DFT results

## Sc5SiSe4S [C2/m], -3% biaxial strain in the (001) plane
PET-OMAD-S (machine-learned potential) results
E_strain: 20.45 meV per atom
mean biaxial stress (tension positive): -5.530 GPa

## rhombohedral CdHg3S2Te2 [R3m], -1% [1-100] uniaxial strain
Stillinger-Weber (force field) results
E_strain: 0.431 meV per atom
applied uniaxial stress (σ > 0 for tension): -0.470 GPa

## trigonal Sn4GeS4Se6 [P3m1], +2.4% [0001] uniaxial strain
rev-vdW-DF2 results
E_strain: 0.808 meV per atom
applied uniaxial stress (σ > 0 for tension): 0.532 GPa

## monoclinic Y5Mo2O12 [C2/m], -1.5% [100] uniaxial strain
SevenNet-0 (machine-learned potential) results
E_strain: 1.801 meV per atom
applied uniaxial stress (σ > 0 for tension): -2.797 GPa

## tetragonal Sr4Zr3O10 [I4/mmm], -1% [110] uniaxial strain
DFT (PBEsol) results
E_strain: 0.936 meV per atom
applied uniaxial stress (σ > 0 for tension): -1.900 GPa

## trigonal MgZn5S3Te3 [P3m1], +1.5% [11-20] uniaxial strain
PET-OMAD-S+D3(BJ) (machine-learned potential) results
E_strain: 1.065 meV per atom
applied uniaxial stress (σ > 0 for tension): 0.984 GPa

## hexagonal TiNiGe [P-62m], under biaxial strain of -0.8% in the (10-10) plane
PET-MAD-S 1.6 (machine-learned potential) results
E_strain: 1.350 meV per atom
mean biaxial stress (tension positive): -2.068 GPa

## orthorhombic Ir2InB [Cmcm], +1% [010] uniaxial strain
r2SCAN meta-GGA results
E_strain: 1.112 meV per atom
applied uniaxial stress (σ > 0 for tension): 2.613 GPa

## rhombohedral Mg2Hg3Zn2Te7 [R3m], under biaxial strain of -0.75% in the (10-10) plane
DFT (PBEsol) results
E_strain: 0.789 meV per atom
mean biaxial stress (tension positive): -0.499 GPa

## rhombohedral ScIn3S6 [R-3], under biaxial strain of +0.5% in the (10-10) plane
PET-OMat-S (machine-learned potential) results
E_strain: 0.365 meV per atom
mean biaxial stress (tension positive): 0.521 GPa

## ecandrewsite (ZnTiO3), -1% [0001] uniaxial strain
rigid-ion Morse (force field) results
E_strain: 0.816 meV per atom
applied uniaxial stress (σ > 0 for tension): -2.564 GPa

## cubic C4H12Br4FeAs [F-43m], strained +4.5% in shear between [001] and [110]
MACE-MPA-0+D3(BJ) (machine-learned potential) results
E_strain: 0.608 meV per atom
shear component of the stress tensor: 0.264 GPa